Simulation summary

AgGaO<sub>2</sub> (silver gallium oxide) (space group I-42d, no. 122)
functional: revTPSS
density of states within about 0.4 eV of the Fermi level: 0.390 states/eV per atom

Mg<sub>3</sub>RuZn<sub>8</sub> (space group P3m1, no. 156), Sn at the Mg position (next to 1 Mg, 3 Ru and 12 Zn), 1 of 9 replaced
functional: DFT-r2SCAN
density of states within about 0.4 eV of the Fermi level: 0.246 states/eV per atom

Sr<sub>2</sub>ZnAl<sub>3</sub> (space group Cm, no. 8)
functional: DFT-HSE06
density of states within about 0.4 eV of the Fermi level: 0.365 states/eV per atom

Ca<sub>2</sub>RhPt<sub>3</sub> (space group R-3m, no. 166), neutral Pt vacancy, supercell of 24 atoms
functional: DFT-r2SCAN
density of states within about 0.4 eV of the Fermi level: 0.485 states/eV per atom

Mg<sub>2</sub>TaPt<sub>3</sub> (space group P4/mmm, no. 123), Zn at the Mg position, 1 of 8 replaced
functional: r²SCAN+SOC
density of states within about 0.4 eV of the Fermi level: 0.408 states/eV per atom

Ga<sub>6</sub>AlAsSb<sub>6</sub> (space group R3m, no. 160), neutral Sb-on-Ga antisite defect (site 2 of 6), supercell of 42 atoms
functional: DFT-r2SCAN
density of states within about 0.4 eV of the Fermi level: 0.094 states/eV per atom

Sc<sub>6</sub>C<sub>2</sub>Bi<sub>3</sub> (space group I4/mmm, no. 139)
functional: DFT-r2SCAN
density of states within about 0.4 eV of the Fermi level: 0.358 states/eV per atom

Ir<sub>2</sub>CoNiAl<sub>4</sub> (space group P4/mmm, no. 123), Ag at the Ni position, 1 of 4 replaced
functional: DFT-PBEsol
density of states within about 0.4 eV of the Fermi level: 0.405 states/eV per atom
spin polarisation near the Fermi level: 4.59 %
net spin moment of the cell: 1.629 μB
largest spin moment on one atom: 0.447 μB

Sc<sub>2</sub>CrPt<sub>9</sub> (space group P4/mmm, no. 123), neutral Pt vacancy (site 1 of 4), supercell of 24 atoms
functional: DFT-r2SCAN
density of states within about 0.4 eV of the Fermi level: 0.747 states/eV per atom
spin polarisation near the Fermi level: 26.85 %
net spin moment of the cell: 4.355 μB
largest spin moment on one atom: 3.186 μB

Ru<sub>5</sub>PdGa<sub>6</sub> (space group Immm, no. 71)
functional: DFT-PBEsol
density of states within about 0.4 eV of the Fermi level: 0.668 states/eV per atom
shear modulus (Hill average): 97.42 GPa
Young's modulus (Hill average): 254.3 GPa
Poisson's ratio (Hill average): 0.305
longitudinal speed of sound in a polycrystal: 5.728 km/s
transverse speed of sound in a polycrystal: 3.033 km/s

Sc<sub>5</sub>ZrIn<sub>4</sub> (space group P4/mmm, no. 123)
functional: DFT-PBEsol
density of states within about 0.4 eV of the Fermi level: 0.866 states/eV per atom

Zr2PdNi3Al2 (space group P3m1), neutral Ni-on-Al antisite (next to 6 Ni), 32-atom cell
functional: DFT-PBEsol
density of states within about 0.4 eV of the Fermi level: 0.643 states/eV per atom

FePd<sub>2</sub>O<sub>6</sub>, Pt at the Pd position in a sheet, 1 of 8 replaced
functional: r²SCAN+rVV10
remark: doubtful: the cells may be in different spin or electronic states, so their differences needn't come from the stated change
density of states within about 0.4 eV of the Fermi level: 0.259 states/eV per atom
spin polarisation near the Fermi level: 17.67 %
net spin moment of the cell: 14.65 μB
largest spin moment on one atom: 3.444 μB

Pt<sub>6</sub>CuIn (space group P4/mmm, no. 123)
functional: OFR2
remark: doubtful: the average over energy may be far from the value at the Fermi level itself, and can even change the other way
density of states within about 0.4 eV of the Fermi level: 0.833 states/eV per atom

MnV5Co8Ga2 (space group Amm2)
functional: DFT-PBEsol
remark: doubtful: it relaxed to a cell whose proportions differ from the given one's by over 8%
density of states within about 0.4 eV of the Fermi level: 0.948 states/eV per atom
spin polarisation near the Fermi level: 35.03 %
largest spin moment on one atom: 2.871 μB
energy of mixing from Mn3Co4Ga and V3Co4Ga in the I4/mmm structure: -7.065 meV/atom

Ti3Co4Al (space group P4/mmm), Zn substituting for Al, 1 in 4
functional: r²SCAN+rVV10
density of states within about 0.4 eV of the Fermi level: 0.395 states/eV per atom
spin polarisation near the Fermi level: 80.07 %
net spin moment of the cell: 10.83 μB
largest spin moment on one atom: 1.158 μB

TaVPt<sub>14</sub> (space group P4/mmm, no. 123)
functional: SG4
density of states within about 0.4 eV of the Fermi level: 0.982 states/eV per atom

Rh<sub>4</sub>CuAl<sub>5</sub> (space group P4/mmm, no. 123), Co at the Rh position (site 2 of 2), 1 of 16 replaced
functional: DFT-PBEsol
density of states within about 0.4 eV of the Fermi level: 0.276 states/eV per atom

Ag<sub>2</sub>Al<sub>3</sub> (space group R-3m, no. 166), neutral Ag vacancy, supercell of 35 atoms
functional: DFT-PBEsol
density of states within about 0.4 eV of the Fermi level: 0.324 states/eV per atom

Si4CGe3 (space group P3m1), B substituting for C, 1 in 4
functional: GFN1-xTB (tight binding)
density of states within about 0.4 eV of the Fermi level: 0.184 states/eV per atom

Ta<sub>3</sub>Si<sub>5</sub>C<sub>8</sub> (space group Pm, no. 6), Ga at the Si position (site 4 of 5), 1 of 10 replaced
functional: optB88-vdW
density of states within about 0.4 eV of the Fermi level: 0.358 states/eV per atom

Hf<sub>3</sub>Zr<sub>2</sub>C<sub>3</sub>N<sub>2</sub> (space group Cm, no. 8), S at the C position (site 1 of 3), 1 of 9 replaced
functional: SCAN+rVV10
density of states within about 0.4 eV of the Fermi level: 0.197 states/eV per atom

CaCo<sub>5</sub>Zn<sub>7</sub> (space group C2, no. 5)
functional: DFT-r2SCAN
density of states within about 0.4 eV of the Fermi level: 0.448 states/eV per atom
spin polarisation near the Fermi level: -20.15 %
largest spin moment on one atom: 1.801 μB

TiAlIr2Co8 (space group P-4m2)
functional: revTPSS
remark: doubtful
density of states within about 0.4 eV of the Fermi level: 1.125 states/eV per atom
spin polarisation near the Fermi level: -59.81 %
largest spin moment on one atom: 1.606 μB

TiMn<sub>3</sub>Ir<sub>2</sub>Al<sub>2</sub> (space group P-4m2, no. 115)
functional: BEEF-vdW
remark: doubtful
density of states within about 0.4 eV of the Fermi level: 0.554 states/eV per atom
spin polarisation near the Fermi level: 79.51 %
largest spin moment on one atom: 2.820 μB

SrAuIn<sub>3</sub> (space group Fmm2, no. 42)
functional: DFT-PBEsol
density of states within about 0.4 eV of the Fermi level: 0.395 states/eV per atom

TiNb<sub>3</sub>CN<sub>3</sub> (space group Pm-3m, no. 221), neutral N vacancy, supercell of 32 atoms
functional: HISS
density of states within about 0.4 eV of the Fermi level: 0.333 states/eV per atom

ZrNbB<sub>2</sub> (space group Amm2, no. 38)
functional: DFT-HSE06
density of states within about 0.4 eV of the Fermi level: 0.287 states/eV per atom

Sc<sub>3</sub>Sb<sub>2</sub>Te (space group P6<sub>3</sub>/mmc, no. 194)
functional: mBEEF
density of states within about 0.4 eV of the Fermi level: 0.409 states/eV per atom

Ta2MoMnRu2 (space group I4mm)
functional: DFT-HSE06
density of states within about 0.4 eV of the Fermi level: 0.538 states/eV per atom

TaPd<sub>6</sub>Te (space group P4/mmm, no. 123), neutral interstitial C atom, supercell of 32 atoms
functional: r²SCAN+SOC
density of states within about 0.4 eV of the Fermi level: 0.448 states/eV per atom

CuAgIn<sub>2</sub>Sb<sub>2</sub>S<sub>8</sub> (space group Imm2, no. 44)
functional: DFT-PBEsol
density of states within about 0.4 eV of the Fermi level: 0.300 states/eV per atom
energy of mixing from AgInSbS4 and CuInSbS4 in the Imma structure: 4.718 meV/atom